## Ge (Fd-3m, no. 227), uniaxial strain ⊥ (100), zero transverse strain
r2SCAN meta-GGA results
separation of the neighboring germanium atoms pulled apart most under tensile loading to 0% strain: 2.460 Å
separation of the neighboring germanium atoms pulled apart most under tensile loading to 1.2% strain: 2.470 Å
separation of the neighboring germanium atoms pulled apart most under tensile loading to 3% strain: 2.485 Å
separation of the neighboring germanium atoms pulled apart most under tensile loading to 6% strain: 2.510 Å
separation of the neighboring germanium atoms pulled apart most under tensile loading to 9% strain: 2.536 Å
separation of the neighboring germanium atoms pulled apart most under tensile loading to 12% strain: 2.562 Å